ωB97M-V//ωB97X-D3(BJ) predicts that gaseous Cu(allyl) (name: (allyl)copper) has an energy change of the anion on relaxation from the neutral geometry of -0.03 eV. ωB97M-V//ωB97X-D3(BJ) predicts that gaseous Mo(PMe3) (name: (trimethylphosphine)molybdenum) (remark: a ground state's spin is unsure) has an E⁻(R_anion) − E⁻(R_neutral) for an anion made of weakly interacting fragments of -0.25 eV.